Formula	Space group	System	Method	Remark	Result
orthorhombic zirconium disilicide	#63	chlorine interstitial (Cl_i), energetically most favorable site, Cl dislodges Si and takes its place, 2 Zr and 7 Si around Cl, host Si moved off regular sites	r2SCAN meta-GGA	rough, from a coarse k-mesh	relaxation volume 23.5 Å³
cubic elemental tantalum	#229	sulfur interstitial (S_i), S at its preferred site, with 6 Ta in its coordination shell	r2SCAN meta-GGA	rough, from a coarse k-mesh	relaxation volume 18.6 Å³
4H-carborundum	-	phosphorus–scandium defect pair (PC–ScSi), global-minimum configuration found for each charge state	r2SCAN meta-GGA	not checked against measurements	relaxation volume for q = +1, E_F at the VBM 19.9 Å³; relaxation volume ΔV_rel of the +1 charge state, Fermi energy at the conduction band edge 20.2 Å³; dΔE_f/dε for (001) in-plane biaxial strain (positive in tension), q = +1, ε_F = 0 at the VBM -668 meV/%; rate of change of the formation energy with uniaxial-stress tensile strain along [100], q = +1, Fermi energy at the valence band edge, lowest value over orientations -268 meV/%; formation energy change per unit tensile strain under [100] uniaxial stress, highest value over orientations, q = +1, E_F at the valence band maximum -264 meV/%
anatase TiO2	I41/amd	Mg on Ti's site next to Y on Ti's site, in its lowest form at each charge	r2SCAN meta-GGA	not checked against measurements	relaxation volume for q = -1, E_F at the VBM 20.4 Å³; relaxation volume ΔV_rel of the -1 charge state, Fermi energy at the conduction band edge 20.9 Å³; dΔE_f/dε for (001) in-plane biaxial strain (positive in tension), q = -1, ε_F = 0 at the VBM -165 meV/%; rate of change of the formation energy with uniaxial-stress tensile strain along [100], q = -1, Fermi energy at the valence band edge, lowest value over orientations -82 meV/%; formation energy change per unit tensile strain under [100] uniaxial stress, highest value over orientations, q = -1, E_F at the valence band maximum -52 meV/%
HfSiO4	I41/amd	interstitial vanadium (V, which isn't a vacancy), in the lowest form on its migration path	HSE06 hybrid DFT	not checked against measurements	relaxation volume for q = +2, E_F at the VBM 9.9 Å³; relaxation volume ΔV_rel of the +2 charge state, Fermi energy at the conduction band edge 17.8 Å³
tetragonal ditantalum silicide	#140	oxygen–vacancy defect pair (O_i–V_Ta)	r2SCAN meta-GGA	-	relaxation volume in a 192-site supercell -0.8 Å³; minimum interatomic distance between the defect atom and Ta 2.04 angstrom; distance from the O defect atom to the center of the vacant site 1.55 angstrom; net atomic charge of the O defect atom from Bader analysis -1.26 e
low quartz (silicon(IV) oxide)	-	magnesium–sulfur defect pair (MgSi–SO), global-minimum configuration found for each charge state	HSE06 hybrid DFT	not checked against measurements	relaxation volume for q = -2, E_F at the VBM 37.3 Å³; relaxation volume ΔV_rel of the -2 charge state, Fermi energy at the conduction band edge 3.7 Å³; dΔE_f/dε for (001) in-plane biaxial strain (positive in tension), q = -2, ε_F = 0 at the VBM -158 meV/%; rate of change of the formation energy with uniaxial-stress tensile strain along [100], q = -2, Fermi energy at the valence band edge, lowest value over orientations -113 meV/%; formation energy change per unit tensile strain under [100] uniaxial stress, highest value over orientations, q = -2, E_F at the valence band maximum -27 meV/%
bixbyite scandium(III) oxide	-	indium–vacancy defect pair (InSc–VSc), in the lowest-energy configuration along its migration path	DFT (PBEsol)	a rival form or path lies close; not checked against measurements	relaxation volume for q = -3, E_F at the VBM 13.2 Å³; relaxation volume ΔV_rel of the -3 charge state, Fermi energy at the conduction band edge 10.3 Å³